Relaxed structures from a DFT study of Sc on Ga's site next to a vacancy of N in GaN (P63mc)

They can include metastable forms and reference structures, such as a clean host or a free molecule. Learned potentials proposed many of the starting structures, and made any amorphous part.

A periodic cell (Ga149N149Sc, charge -1, net moment 2 μB), relaxed in HSE06:
299
Lattice="15.9242 0 0 -7.9621 13.7908 0 0 0 15.534" pbc="T T T"
Ga -0.003 1.837 -0.001
Ga 3.184 1.84 -0.001
Ga 6.37 1.837 -0.001
Ga -1.594 4.595 0
Ga 1.588 4.591 0.006
Ga 4.78 4.591 0.006
Ga 7.961 4.594 0
Ga 11.146 4.594 0
Ga -0.005 7.35 -0.001
Ga 3.184 7.334 0.001
Ga 6.373 7.35 -0.001
Ga -3.188 7.353 0.001
Ga 9.556 7.353 0.001
Ga -4.778 10.113 0
N 3.184 12.869 1.948
N -0.002 1.835 1.954
N 3.184 1.834 1.954
N 6.37 1.835 1.954
N 9.554 1.836 1.953
N 12.738 1.836 1.953
N -1.595 4.594 1.956
N 1.59 4.585 1.964
N 4.778 4.585 1.964
N 7.963 4.594 1.956
N 11.146 4.595 1.955
N 3.184 7.343 1.968
N -3.188 7.354 1.955
N -0.008 7.355 1.959
N 6.375 7.355 1.959
N 9.556 7.354 1.955
N -4.778 10.114 1.954
N -1.597 10.114 1.952
N 1.586 10.112 1.953
N 4.782 10.112 1.953
N 7.964 10.113 1.952
N -6.37 12.871 1.953
N -3.186 12.871 1.953
N -0.002 12.87 1.95
N 6.369 12.87 1.95
Ga 1.591 0.918 2.589
Ga 4.777 0.918 2.589
Ga 7.961 0.916 2.587
Ga 11.146 0.915 2.585
Ga 14.331 0.916 2.587
Ga -0.002 3.674 2.591
Ga 3.184 3.673 2.593
Ga 6.37 3.674 2.591
Ga 9.554 3.675 2.589
Ga 12.738 3.675 2.589
Ga -1.595 6.434 2.589
Ga 1.589 6.431 2.584
Ga 4.779 6.431 2.584
Ga 7.963 6.434 2.589
Ga 11.146 6.434 2.59
Ga -3.186 9.193 2.588
Ga -0.002 9.193 2.586
Ga 3.184 9.188 2.572
Ga 6.37 9.193 2.586
Ga 9.554 9.193 2.588
Ga 1.591 11.947 2.583
Ga 4.777 11.947 2.583
Ga -4.778 11.952 2.588
Ga -1.593 11.951 2.586
Ga 7.961 11.951 2.586
N 1.591 0.92 4.543
N 4.776 0.92 4.543
N 7.961 0.92 4.541
N 11.146 0.92 4.54
N 14.331 0.92 4.541
N -0.003 3.676 4.544
N 3.184 3.675 4.545
N 6.371 3.676 4.544
N 9.554 3.676 4.543
N 12.738 3.676 4.543
N -1.596 6.434 4.542
N 1.589 6.434 4.54
N 4.779 6.434 4.54
N 7.964 6.434 4.542
N 11.146 6.434 4.543
N -3.187 9.194 4.541
N -0.004 9.194 4.539
N 3.184 9.196 4.532
N 6.372 9.194 4.539
N 9.555 9.194 4.541
N -4.778 11.953 4.542
N -1.595 11.953 4.54
N 1.591 11.954 4.537
N 4.777 11.954 4.537
N 7.962 11.953 4.54
Ga -0.001 1.839 5.18
Ga 3.184 1.84 5.181
Ga 6.369 1.839 5.18
Ga 9.554 1.838 5.178
Ga 12.738 1.838 5.178
Ga -1.594 4.596 5.18
Ga 1.591 4.597 5.177
Ga 4.776 4.597 5.177
Ga 7.962 4.596 5.18
Ga 11.146 4.596 5.179
Ga -3.186 7.355 5.179
Ga -0.001 7.354 5.174
Ga 3.184 7.357 5.167
Ga 6.369 7.354 5.173
Ga 9.554 7.355 5.179
Ga -4.778 10.114 5.178
Ga -1.594 10.114 5.176
Ga 1.592 10.113 5.169
Ga 4.776 10.113 5.169
Ga 7.962 10.114 5.176
Ga -6.371 12.872 5.179
Ga -3.185 12.872 5.179
Ga -0.001 12.871 5.175
Ga 3.184 12.871 5.173
Ga 6.369 12.871 5.175
N 0 1.842 7.133
N 3.184 1.841 7.134
N 6.368 1.842 7.133
N 9.553 1.84 7.131
N 12.739 1.84 7.131
N -1.593 4.597 7.132
N 1.593 4.598 7.127
N 4.775 4.598 7.127
N 7.961 4.597 7.132
N 11.146 4.597 7.132
N -3.186 7.356 7.13
N -0.002 7.356 7.123
N 3.184 7.362 7.116
N 6.37 7.356 7.123
N 9.554 7.356 7.13
N -4.778 10.116 7.13
N -1.597 10.117 7.127
N 1.586 10.118 7.119
N 4.782 10.118 7.119
N 7.965 10.117 7.127
N -6.37 12.874 7.132
N -3.186 12.874 7.132
N -0.004 12.875 7.127
N 3.184 12.874 7.124
N 6.372 12.875 7.127
Ga 1.592 0.923 7.77
Ga 4.776 0.923 7.77
Ga 7.959 0.922 7.768
Ga 11.146 0.919 7.767
Ga 14.333 0.922 7.768
Ga 0.003 3.683 7.771
Ga 3.184 3.683 7.77
Ga 6.365 3.683 7.771
Ga 9.553 3.679 7.769
Ga 12.74 3.679 7.769
Ga -1.59 6.438 7.769
Ga 1.597 6.442 7.764
Ga 4.771 6.442 7.764
Ga 7.958 6.438 7.769
Ga 11.146 6.437 7.769
Ga -3.186 9.195 7.767
Ga -0.003 9.193 7.759
Ga 3.184 9.2 7.758
Ga 6.371 9.193 7.759
Ga 9.554 9.195 7.767
Ga -4.778 11.954 7.768
Ga -1.594 11.953 7.767
Ga 1.59 11.954 7.76
Ga 4.778 11.954 7.76
Ga 7.961 11.953 7.767
N 1.593 0.924 9.722
N 4.775 0.924 9.722
N 7.957 0.926 9.72
N 11.146 0.922 9.719
N 14.335 0.927 9.72
N 0.002 3.684 9.722
N 3.184 3.684 9.721
N 6.366 3.684 9.722
N 9.553 3.679 9.721
N 12.739 3.679 9.721
N -1.594 6.437 9.717
N 1.593 6.439 9.702
N 4.775 6.439 9.703
N 7.962 6.437 9.717
N 11.146 6.436 9.72
N -3.189 9.194 9.718
N -0.013 9.192 9.704
N 3.184 9.234 9.699
N 6.381 9.192 9.704
N 9.557 9.194 9.718
N -4.778 11.955 9.721
N -1.596 11.955 9.72
N 1.585 11.968 9.708
N 4.783 11.968 9.708
N 7.964 11.955 9.719
Ga 1.572 10.123 10.34
Ga 4.796 10.123 10.34
Ga 0.002 1.848 10.359
Ga 6.366 1.848 10.36
Ga 9.553 1.84 10.356
Ga 12.739 1.84 10.356
Ga 3.184 1.85 10.36
Ga -1.592 4.602 10.358
Ga 1.595 4.616 10.362
Ga 4.773 4.616 10.362
Ga 7.96 4.601 10.358
Ga 11.146 4.598 10.357
Ga -3.184 7.355 10.358
Ga 0.009 7.355 10.361
Ga 3.184 7.373 10.437
Ga 6.359 7.355 10.361
Ga 9.552 7.355 10.358
Ga -4.778 10.115 10.357
Ga -1.595 10.113 10.356
Ga 7.963 10.113 10.356
Ga -6.37 12.876 10.358
Ga -3.186 12.876 10.358
Ga -0.003 12.877 10.357
Ga 3.184 12.869 10.352
Ga 6.371 12.877 10.357
N 9.555 1.837 12.309
N 12.737 1.837 12.309
N 0.003 1.854 12.312
N 3.184 1.855 12.313
N 6.364 1.854 12.312
N -1.599 4.593 12.31
N 1.595 4.629 12.314
N 4.773 4.628 12.314
N 7.967 4.593 12.31
N 11.146 4.593 12.311
N -3.196 7.354 12.31
N -0.041 7.351 12.305
N 6.409 7.351 12.305
N 9.564 7.354 12.31
N -4.778 10.119 12.309
N -1.618 10.12 12.307
N 1.519 10.14 12.275
N 4.849 10.14 12.275
N 7.986 10.119 12.307
N -6.368 12.881 12.31
N -3.189 12.881 12.31
N -0.009 12.886 12.309
N 3.184 12.867 12.305
N 6.377 12.886 12.309
Sc 3.184 8.971 12.822
Ga 1.594 0.931 12.945
Ga 4.774 0.931 12.945
Ga 7.955 0.928 12.944
Ga 11.146 0.911 12.942
Ga 14.337 0.928 12.944
Ga 0.01 3.701 12.946
Ga 3.184 3.706 12.947
Ga 6.358 3.701 12.946
Ga 9.554 3.674 12.946
Ga 12.738 3.674 12.946
Ga -1.602 6.432 12.947
Ga 7.969 6.432 12.947
Ga 11.146 6.432 12.946
Ga 1.668 6.514 12.933
Ga 4.7 6.514 12.933
Ga -3.193 9.193 12.945
Ga -0.022 9.189 12.933
Ga 6.389 9.189 12.933
Ga 9.561 9.193 12.945
Ga 1.584 11.943 12.935
Ga 4.784 11.943 12.935
Ga -4.778 11.957 12.944
Ga -1.596 11.955 12.941
Ga 7.963 11.955 12.941
N 1.591 0.919 14.899
N 4.776 0.919 14.899
N 7.962 0.917 14.899
N 11.146 0.914 14.897
N 14.33 0.917 14.899
N -0.005 3.672 14.901
N 3.184 3.674 14.903
N 6.373 3.672 14.901
N 9.555 3.673 14.9
N 12.737 3.673 14.9
N -1.603 6.431 14.902
N 1.572 6.416 14.937
N 4.796 6.416 14.937
N 7.971 6.431 14.902
N 11.146 6.431 14.901
N -3.189 9.192 14.9
N -0.01 9.19 14.896
N 3.184 9.172 14.94
N 6.377 9.19 14.896
N 9.557 9.192 14.9
N 1.59 11.946 14.894
N 4.778 11.946 14.894
N -4.778 11.952 14.898
N -1.595 11.951 14.897
N 7.963 11.951 14.897
Ga 9.555 1.834 15.532
Ga 12.737 1.834 15.532
Ga -1.593 10.111 15.53
Ga 1.598 10.098 15.524
Ga 4.77 10.097 15.524
Ga 7.961 10.111 15.53
Ga -6.371 12.871 15.532
Ga -3.185 12.871 15.532
Ga 0.002 12.866 15.528
Ga 3.184 12.861 15.525
Ga 6.366 12.866 15.528

A periodic cell (Ga149N149Sc, charge +1), relaxed in DD-r2SCAN (18.4% exact exchange):
299
Lattice="15.8551 0 0 -7.9275 13.7309 0 0 0 15.4707" pbc="T T T"
Ga 0.002 1.825 0.001
Ga 3.168 1.825 0.001
Ga 6.341 1.833 0.001
Ga 9.512 1.833 0
Ga 12.683 1.833 0.001
Ga -1.587 4.584 -0.001
Ga 1.585 4.579 0.029
Ga 4.757 4.584 -0.001
Ga 7.927 4.579 0
Ga 11.098 4.579 0
Ga -3.177 7.328 0.006
Ga -0.006 7.334 0.011
Ga 3.175 7.334 0.011
Ga 6.347 7.328 0.006
Ga 9.512 7.325 0.003
Ga -4.758 10.069 0
Ga -1.589 10.075 0.004
Ga 1.585 10.077 0.005
Ga 4.759 10.075 0.004
Ga 7.928 10.069 0
Ga -6.343 12.81 0.002
Ga -3.173 12.816 0.002
Ga -0.001 12.82 0.001
Ga 3.171 12.82 0.001
Ga 6.343 12.816 0.002
N 0 1.836 1.941
N 3.169 1.836 1.941
N 6.34 1.833 1.943
N 9.512 1.832 1.943
N 12.685 1.833 1.943
N -1.581 4.578 1.941
N 4.75 4.578 1.941
N 7.925 4.577 1.943
N 11.099 4.577 1.943
N -3.171 7.323 1.948
N 6.34 7.323 1.948
N 9.512 7.323 1.945
N -4.757 10.07 1.944
N -1.586 10.071 1.947
N 1.585 10.071 1.949
N 4.756 10.071 1.947
N 7.927 10.07 1.944
N -6.343 12.817 1.944
N -3.173 12.818 1.944
N -0.001 12.818 1.944
N 3.171 12.818 1.944
N 6.342 12.818 1.944
N 1.585 4.576 1.958
N -0.002 7.326 1.952
N 3.171 7.326 1.952
Ga 1.585 0.915 2.578
Ga 4.757 0.916 2.577
Ga 7.927 0.917 2.578
Ga 11.097 0.917 2.578
Ga 14.268 0.916 2.577
Ga -0.003 3.661 2.589
Ga 3.172 3.661 2.589
Ga 6.341 3.663 2.577
Ga 9.512 3.662 2.577
Ga 12.684 3.663 2.577
Ga -1.586 6.41 2.584
Ga 1.585 6.413 2.584
Ga 4.756 6.41 2.584
Ga 7.928 6.408 2.579
Ga 11.097 6.408 2.579
Ga -3.172 9.156 2.58
Ga -0.001 9.158 2.585
Ga 3.171 9.158 2.585
Ga 6.342 9.156 2.58
Ga 9.512 9.154 2.578
Ga -4.757 11.9 2.578
Ga -1.586 11.903 2.579
Ga 1.585 11.904 2.579
Ga 4.755 11.903 2.579
Ga 7.927 11.9 2.578
N 1.585 0.915 4.522
N 4.755 0.916 4.521
N 7.927 0.916 4.522
N 11.098 0.916 4.522
N 14.269 0.916 4.521
N 0 3.661 4.532
N 3.169 3.661 4.532
N 6.34 3.662 4.522
N 9.512 3.662 4.522
N 12.685 3.662 4.522
N -1.583 6.407 4.53
N 1.585 6.407 4.532
N 4.753 6.407 4.53
N 7.926 6.407 4.523
N 11.098 6.407 4.523
N -3.172 9.154 4.523
N 0 9.151 4.531
N 3.17 9.151 4.531
N 6.341 9.154 4.523
N 9.512 9.153 4.522
N -4.757 11.899 4.521
N -1.586 11.9 4.522
N 1.585 11.901 4.523
N 4.755 11.9 4.522
N 7.927 11.899 4.521
Ga -0.001 1.826 5.155
Ga 3.171 1.826 5.155
Ga 6.342 1.831 5.154
Ga 9.512 1.831 5.155
Ga 12.682 1.831 5.154
Ga -1.589 4.576 5.158
Ga 1.585 4.578 5.163
Ga 4.759 4.576 5.158
Ga 7.928 4.577 5.155
Ga 11.097 4.577 5.155
Ga -3.173 7.324 5.155
Ga 0.001 7.323 5.166
Ga 3.168 7.323 5.166
Ga 6.343 7.324 5.155
Ga 9.512 7.323 5.155
Ga -4.758 10.068 5.155
Ga -1.588 10.07 5.156
Ga 1.585 10.072 5.157
Ga 4.757 10.07 5.156
Ga 7.927 10.068 5.155
Ga -6.343 12.812 5.153
Ga -3.171 12.814 5.153
Ga 0 12.817 5.155
Ga 3.17 12.817 5.155
Ga 6.341 12.814 5.153
N -0.001 1.825 7.102
N 3.17 1.825 7.102
N 6.342 1.83 7.1
N 9.512 1.831 7.1
N 12.683 1.83 7.1
N -1.586 4.574 7.106
N 1.585 4.576 7.121
N 4.756 4.574 7.106
N 7.926 4.576 7.101
N 11.098 4.576 7.101
N -3.172 7.322 7.101
N 0.006 7.317 7.123
N 3.163 7.317 7.123
N 6.342 7.322 7.101
N 9.512 7.322 7.099
N -4.757 10.067 7.1
N -1.586 10.068 7.101
N 1.585 10.071 7.101
N 4.756 10.068 7.101
N 7.927 10.067 7.1
N -6.343 12.811 7.098
N -3.172 12.813 7.099
N -0.001 12.816 7.1
N 3.17 12.816 7.1
N 6.341 12.813 7.099
Ga 1.585 0.905 7.728
Ga 4.761 0.909 7.729
Ga 7.928 0.915 7.732
Ga 11.097 0.915 7.732
Ga 14.264 0.909 7.729
Ga -0.007 3.652 7.721
Ga 3.177 3.652 7.721
Ga 6.345 3.658 7.733
Ga 9.512 3.661 7.733
Ga 12.679 3.658 7.733
Ga -1.593 6.406 7.731
Ga 4.762 6.406 7.731
Ga 7.929 6.407 7.732
Ga 11.096 6.407 7.732
Ga -3.172 9.154 7.733
Ga 0 9.161 7.731
Ga 3.17 9.161 7.731
Ga 6.342 9.154 7.733
Ga 9.512 9.152 7.732
Ga -4.756 11.896 7.731
Ga -1.585 11.9 7.731
Ga 1.585 11.903 7.734
Ga 4.755 11.9 7.731
Ga 7.926 11.896 7.731
Ga 1.585 6.401 7.756
N 1.585 0.906 9.675
N 4.76 0.91 9.676
N 7.927 0.917 9.678
N 11.098 0.917 9.678
N 14.264 0.91 9.676
N -0.006 3.644 9.685
N 3.176 3.644 9.685
N 6.339 3.661 9.682
N 9.512 3.662 9.679
N 12.686 3.661 9.682
N -1.594 6.403 9.676
N 4.763 6.403 9.676
N 7.929 6.406 9.677
N 11.096 6.406 9.677
N -3.17 9.152 9.679
N 0.001 9.16 9.676
N 3.169 9.16 9.676
N 6.34 9.152 9.679
N 9.512 9.152 9.678
N -4.755 11.896 9.677
N -1.584 11.901 9.677
N 1.585 11.903 9.68
N 4.754 11.901 9.677
N 7.925 11.896 9.677
N 1.585 6.382 9.77
Ga -0.005 1.802 10.301
Ga 3.175 1.802 10.301
Ga 6.344 1.828 10.31
Ga 9.512 1.831 10.311
Ga 12.681 1.828 10.31
Ga 1.585 4.516 10.268
Ga -1.592 4.579 10.306
Ga 4.762 4.579 10.306
Ga 7.928 4.577 10.311
Ga 11.096 4.577 10.311
Ga -3.182 7.324 10.311
Ga -0.037 7.345 10.306
Ga 3.207 7.345 10.306
Ga 6.351 7.324 10.311
Ga 9.512 7.322 10.311
Ga -4.758 10.066 10.311
Ga -1.59 10.075 10.312
Ga 1.585 10.076 10.314
Ga 4.759 10.075 10.312
Ga 7.928 10.066 10.311
Ga -6.343 12.802 10.309
Ga -3.17 12.809 10.31
Ga -0.001 12.818 10.312
Ga 3.17 12.818 10.312
Ga 6.34 12.809 10.31
N 0.007 1.816 12.248
N 3.163 1.816 12.248
N -0.065 7.367 12.244
N 3.234 7.367 12.244
N 6.336 1.835 12.256
N 9.512 1.834 12.256
N 12.689 1.835 12.256
N -1.55 4.584 12.257
N 4.72 4.584 12.257
N 7.919 4.577 12.258
N 11.106 4.577 12.258
N -3.188 7.325 12.256
N 6.358 7.325 12.256
N 9.512 7.323 12.256
N -4.759 10.068 12.256
N -1.597 10.086 12.257
N 1.585 10.076 12.26
N 4.766 10.086 12.257
N 7.928 10.068 12.256
N -6.343 12.807 12.254
N -3.177 12.819 12.255
N -0.002 12.822 12.257
N 3.172 12.822 12.257
N 6.346 12.819 12.255
Sc 1.585 6.34 12.809
Ga 1.585 0.891 12.894
Ga 4.764 0.908 12.894
Ga 7.928 0.92 12.892
Ga 11.097 0.92 12.892
Ga 14.261 0.908 12.894
Ga 0.001 3.615 12.88
Ga 3.168 3.615 12.88
Ga 6.338 3.659 12.894
Ga 9.512 3.662 12.891
Ga 12.687 3.659 12.894
Ga -1.617 6.425 12.902
Ga 4.786 6.425 12.902
Ga 7.935 6.409 12.895
Ga 11.09 6.409 12.895
Ga -3.175 9.159 12.892
Ga -0.015 9.187 12.898
Ga 3.184 9.187 12.898
Ga 6.345 9.159 12.892
Ga 9.512 9.153 12.892
Ga -4.757 11.895 12.892
Ga -1.589 11.911 12.894
Ga 1.585 11.911 12.893
Ga 4.759 11.911 12.894
Ga 7.926 11.895 12.892
N 1.585 0.914 14.833
N 4.753 0.92 14.835
N 7.925 0.92 14.835
N 11.099 0.92 14.835
N 14.272 0.92 14.835
N 0.013 3.668 14.817
N 3.156 3.668 14.817
N 6.335 3.665 14.834
N 9.512 3.664 14.834
N 12.69 3.665 14.834
N -1.587 6.412 14.84
N 4.757 6.412 14.84
N 7.927 6.409 14.838
N 11.098 6.409 14.838
N -3.171 9.155 14.837
N -0.001 9.16 14.84
N 3.171 9.16 14.84
N 6.34 9.155 14.837
N 9.512 9.154 14.836
N -4.757 11.901 14.835
N -1.587 11.905 14.837
N 1.585 11.905 14.837
N 4.757 11.905 14.837
N 7.927 11.901 14.835
N 1.585 6.407 14.858

A periodic cell (Ga149N149Sc, net moment 1 μB), relaxed in DD-r2SCAN (18.4% exact exchange):
299
Lattice="15.8551 0 0 -7.9275 13.7309 0 0 0 15.4707" pbc="T T T"
Ga -0.006 1.83 0.002
Ga 9.509 1.831 -0.001
Ga 12.68 1.829 0.001
Ga -1.593 4.576 0.006
Ga 1.572 4.568 0.01
Ga 11.093 4.576 0
Ga -3.183 7.324 0.005
Ga -0.022 7.326 0.014
Ga 3.147 7.316 0.015
Ga -4.761 10.073 0.001
Ga -1.595 10.074 0.005
Ga 1.574 10.07 0.007
Ga 4.751 10.069 -0.001
Ga -6.345 12.819 -0.001
Ga -3.175 12.82 -0.001
Ga -0.006 12.819 0.001
Ga 3.167 12.814 0.001
Ga 6.339 12.816 0
N -0.004 1.831 1.947
N 3.169 1.833 1.943
N 6.338 1.834 1.94
N 9.511 1.831 1.943
N 12.681 1.83 1.946
N 4.752 4.586 1.923
N 7.925 4.577 1.938
N 11.095 4.577 1.945
N -3.177 7.324 1.949
N 6.331 7.322 1.924
N 9.509 7.324 1.942
N -4.76 10.071 1.945
N 4.755 10.071 1.947
N 7.925 10.07 1.943
N -6.345 12.817 1.944
N -3.174 12.818 1.944
N -0.003 12.817 1.946
N 3.168 12.814 1.948
N 6.339 12.816 1.946
N -1.589 4.577 1.951
N 1.58 4.573 1.954
N -0.009 7.326 1.959
N 3.166 7.318 1.956
N -1.591 10.071 1.95
N 1.576 10.071 1.954
Ga 1.583 0.917 2.578
Ga 4.754 0.918 2.575
Ga 7.924 0.918 2.575
Ga 11.096 0.914 2.578
Ga 14.267 0.915 2.58
Ga -0.005 3.66 2.585
Ga 3.17 3.665 2.573
Ga 6.336 3.666 2.565
Ga 9.51 3.661 2.575
Ga 12.68 3.66 2.58
Ga -1.592 6.407 2.586
Ga 1.577 6.405 2.583
Ga 4.753 6.408 2.578
Ga 7.92 6.41 2.565
Ga 11.093 6.407 2.578
Ga -3.176 9.155 2.581
Ga -0.006 9.156 2.589
Ga 3.167 9.155 2.574
Ga 6.338 9.153 2.571
Ga 9.51 9.155 2.576
Ga -4.759 11.902 2.578
Ga -1.589 11.903 2.579
Ga 1.581 11.9 2.583
Ga 4.755 11.899 2.581
Ga 7.925 11.901 2.577
N 1.585 0.916 4.523
N 4.755 0.916 4.52
N 7.927 0.914 4.52
N 11.098 0.914 4.523
N 14.269 0.915 4.525
N 0 3.662 4.53
N 3.171 3.662 4.52
N 6.341 3.661 4.512
N 9.513 3.66 4.52
N 12.684 3.66 4.525
N -1.585 6.407 4.531
N 1.586 6.408 4.529
N 4.757 6.407 4.523
N 7.928 6.408 4.511
N 11.099 6.407 4.522
N -3.172 9.154 4.525
N 0.001 9.153 4.536
N 3.17 9.152 4.524
N 6.34 9.154 4.52
N 9.513 9.154 4.52
N -4.757 11.901 4.522
N -1.587 11.9 4.524
N 1.585 11.897 4.53
N 4.756 11.897 4.528
N 7.927 11.901 4.521
Ga 4.758 4.573 5.15
Ga 7.927 4.577 5.146
Ga 6.346 7.323 5.148
Ga 0 1.831 5.159
Ga 3.171 1.831 5.154
Ga 6.342 1.83 5.15
Ga 9.513 1.83 5.154
Ga 12.683 1.83 5.157
Ga -1.586 4.576 5.161
Ga 1.586 4.578 5.161
Ga 11.098 4.576 5.155
Ga -3.172 7.323 5.158
Ga 0.002 7.32 5.166
Ga 3.171 7.324 5.158
Ga 9.513 7.323 5.15
Ga -4.757 10.07 5.155
Ga -1.587 10.07 5.159
Ga 1.589 10.066 5.167
Ga 4.753 10.065 5.161
Ga 7.928 10.07 5.152
Ga -6.342 12.816 5.156
Ga -3.172 12.816 5.156
Ga -0.001 12.815 5.156
Ga 3.171 12.815 5.157
Ga 6.342 12.815 5.157
N 0.002 1.833 7.104
N 3.172 1.83 7.099
N 6.345 1.826 7.095
N 9.515 1.828 7.099
N 12.685 1.83 7.102
N -1.583 4.575 7.105
N 1.59 4.582 7.109
N 4.761 4.567 7.092
N 7.932 4.574 7.092
N 11.102 4.575 7.1
N -3.166 7.322 7.102
N 0.011 7.317 7.114
N 3.181 7.322 7.109
N 6.354 7.322 7.09
N 9.52 7.323 7.095
N -4.754 10.07 7.1
N -1.584 10.069 7.103
N 1.596 10.06 7.12
N 4.753 10.062 7.115
N 7.932 10.071 7.096
N -6.341 12.816 7.101
N -3.17 12.815 7.101
N 0.002 12.812 7.101
N 3.173 12.814 7.101
N 6.344 12.815 7.101
Ga 1.587 0.916 7.735
Ga 4.758 0.915 7.733
Ga 7.93 0.912 7.732
Ga 11.101 0.914 7.735
Ga 14.272 0.916 7.736
Ga 0.004 3.664 7.74
Ga 3.173 3.659 7.733
Ga 6.349 3.656 7.725
Ga 9.517 3.659 7.731
Ga 12.686 3.66 7.736
Ga -1.581 6.405 7.738
Ga 4.773 6.399 7.711
Ga 7.938 6.404 7.725
Ga 11.103 6.406 7.733
Ga -3.17 9.153 7.735
Ga -0.002 9.15 7.736
Ga 6.35 9.152 7.727
Ga 9.516 9.153 7.73
Ga -4.756 11.9 7.734
Ga -1.585 11.899 7.736
Ga 1.589 11.9 7.734
Ga 4.758 11.901 7.734
Ga 7.93 11.9 7.734
Ga 1.601 6.41 7.754
Ga 3.176 9.14 7.766
N 4.805 6.379 9.647
N 1.587 0.918 9.68
N 4.758 0.917 9.678
N 7.932 0.912 9.677
N 11.102 0.913 9.68
N 14.273 0.919 9.681
N 6.357 3.65 9.669
N 0.007 3.669 9.686
N 3.172 3.661 9.678
N 9.52 3.657 9.676
N 12.688 3.66 9.681
N -1.576 6.406 9.681
N 1.623 6.419 9.715
N 7.948 6.401 9.668
N 11.108 6.405 9.677
N -0.008 9.149 9.676
N -3.171 9.152 9.679
N 6.358 9.151 9.667
N 9.52 9.152 9.675
N -4.756 11.902 9.679
N -1.585 11.9 9.681
N 1.588 11.901 9.676
N 4.76 11.903 9.676
N 7.93 11.902 9.678
N 3.179 9.129 9.753
Ga 0.003 1.836 10.316
Ga 3.172 1.831 10.313
Ga 6.347 1.825 10.311
Ga 9.516 1.828 10.312
Ga 12.686 1.83 10.315
Ga -1.584 4.577 10.318
Ga 1.591 4.581 10.329
Ga 4.772 4.554 10.293
Ga 7.937 4.574 10.306
Ga 11.103 4.575 10.312
Ga -3.165 7.322 10.315
Ga 0.007 7.323 10.323
Ga 6.372 7.323 10.297
Ga 9.525 7.322 10.31
Ga -4.754 10.071 10.313
Ga -1.591 10.069 10.316
Ga 1.56 10.077 10.309
Ga 4.791 10.079 10.318
Ga 7.939 10.071 10.31
Ga -6.34 12.819 10.314
Ga -3.171 12.817 10.313
Ga 0 12.815 10.315
Ga 3.174 12.813 10.316
Ga 6.346 12.82 10.316
Ga 3.256 7.267 10.367
N 4.753 4.584 12.237
N 6.383 7.33 12.239
N 1.509 10.101 12.24
N 4.822 10.097 12.244
N 0.002 1.845 12.26
N 3.167 1.846 12.258
N 6.337 1.841 12.255
N 9.513 1.829 12.257
N 12.682 1.829 12.259
N -1.593 4.575 12.262
N 1.582 4.611 12.272
N 7.931 4.575 12.251
N 11.097 4.575 12.258
N -3.185 7.325 12.259
N -0.052 7.329 12.259
N 9.52 7.325 12.255
N -4.758 10.077 12.257
N -1.613 10.079 12.26
N 7.953 10.079 12.253
N -6.341 12.826 12.258
N -3.176 12.826 12.258
N -0.011 12.831 12.259
N 3.169 12.812 12.26
N 6.349 12.83 12.259
Ga 4.732 6.441 12.773
Sc 3.141 8.994 12.809
Ga 1.585 0.925 12.892
Ga 4.752 0.926 12.89
Ga 7.921 0.925 12.892
Ga 11.097 0.912 12.892
Ga 14.273 0.925 12.894
Ga -0.001 3.677 12.898
Ga 3.162 3.679 12.89
Ga 6.341 3.673 12.885
Ga 9.514 3.658 12.89
Ga 12.68 3.658 12.894
Ga -1.61 6.402 12.9
Ga 7.942 6.403 12.889
Ga 11.095 6.405 12.893
Ga 1.581 6.467 12.912
Ga -3.184 9.155 12.895
Ga -0.04 9.159 12.898
Ga 6.373 9.164 12.882
Ga 9.521 9.155 12.891
Ga -4.759 11.906 12.891
Ga -1.593 11.908 12.892
Ga 1.571 11.91 12.894
Ga 4.765 11.904 12.893
Ga 7.931 11.907 12.89
N 1.582 0.919 14.837
N 4.752 0.92 14.834
N 7.921 0.921 14.837
N 11.094 0.914 14.838
N 14.266 0.916 14.839
N -0.01 3.659 14.842
N 3.162 3.666 14.833
N 6.333 3.671 14.828
N 9.508 3.662 14.834
N 12.678 3.66 14.839
N -1.602 6.406 14.844
N 4.723 6.431 14.763
N 7.919 6.409 14.832
N 11.09 6.407 14.838
N -3.179 9.154 14.841
N -0.014 9.155 14.844
N 6.342 9.159 14.829
N 9.511 9.155 14.836
N -4.76 11.903 14.836
N -1.591 11.904 14.838
N 1.578 11.902 14.839
N 4.753 11.902 14.839
N 7.925 11.903 14.836
N 1.555 6.395 14.877
N 3.161 9.149 14.874
Ga 4.744 4.595 15.441
Ga 6.324 7.326 15.44
Ga 3.168 1.835 15.468
Ga 6.335 1.838 15.466
Ga 7.923 4.579 15.465
Ga 9.505 7.325 15.469
Ga 7.926 10.071 15.469
